| Compound | Symmetry | System | Functional | Remark | Result |
|---|---|---|---|---|---|
| TlSbO₂ | #99 | biaxially strained by -2.25% in the (001) plane, cell otherwise fixed | PBE+D3(BJ) | - | energy difference ΔE with respect to the unstrained lattice 11.79 meV/atom; average in-plane normal stress (+ tensile, − compressive) -4.467 GPa |
| PtPdSi₂ | #26 | biaxially strained by +3.6% in the (010) plane, cell otherwise fixed | SevenNet-0 (machine-learned potential) | - | energy difference ΔE with respect to the unstrained lattice 32.35 meV/atom; average in-plane normal stress (+ tensile, − compressive) 8.494 GPa |
| TaMo₂N₃ | #164 | biaxially strained by +1.5% in the (10-10) plane, cell otherwise fixed | PET-OMat-S (machine-learned potential) | - | energy difference ΔE with respect to the unstrained lattice 11.97 meV/atom; average in-plane normal stress (+ tensile, − compressive) 11.90 GPa |
| SnGe₄Si | #44 | biaxially strained by +2% in the (001) plane, cell otherwise fixed | GFN1-xTB (tight binding) | - | energy difference ΔE with respect to the unstrained lattice 9.286 meV/atom; average in-plane normal stress (+ tensile, − compressive) 2.810 GPa |
| romarchite (SnO) | - | -1.5% (001) biaxial strain | r2SCAN+rVV10 | doubtful: it includes the strain energy of another functional's geometry | energy difference ΔE with respect to the unstrained lattice -4.345 meV/atom |
| ordered Sn₀.₅Ge₀.₅O₂ | #65 | under uniaxial strain of -1.5% in the [001] direction | DFT (PBEsol) | - | energy difference ΔE with respect to the unstrained lattice 2.723 meV/atom; σ_uniaxial (tensile > 0) -5.316 GPa |
| ordered Cd₀.₅Zn₀.₅S₀.₅Se₀.₅ | #156 | under uniaxial strain of +2.4% in the [0001] direction | PET-OMAD-S (machine-learned potential) | - | energy difference ΔE with respect to the unstrained lattice 3.770 meV/atom; σ_uniaxial (tensile > 0) 2.194 GPa |
| B₃N₂P | #44 | under uniaxial strain of -0.8% in the [100] direction | r2SCAN meta-GGA | - | energy difference ΔE with respect to the unstrained lattice 0.970 meV/atom; σ_uniaxial (tensile > 0) -4.626 GPa |
| ordered InAs₀.₇₅P₀.₂₅ | #215 | +2.25% uniaxial deformation along [001], cell otherwise fixed | DFT (PBE) | - | energy difference ΔE with respect to the unstrained lattice 2.769 meV/atom; σ_uniaxial (tensile > 0) 1.637 GPa |
| HfMo3N4 | C2/m | +3.6% uniaxial strain along [100] | MACE-MPA-0 (machine-learned potential) | - | energy difference ΔE with respect to the unstrained lattice 16.50 meV/atom; σ_uniaxial (tensile > 0) 13.29 GPa |
| GeSi3O8 | Cmmm | +3% biaxial strain in the (010) plane | rigid-ion Morse (force field) | - | energy difference ΔE with respect to the unstrained lattice 30.24 meV/atom; average in-plane normal stress (+ tensile, − compressive) 17.76 GPa |
| zinc-blende GaP | F-43m | +1.6% biaxial strain in the (001) plane | DFT (PBE) | - | energy difference ΔE with respect to the unstrained lattice 4.063 meV/atom; average in-plane normal stress (+ tensile, − compressive) 2.023 GPa |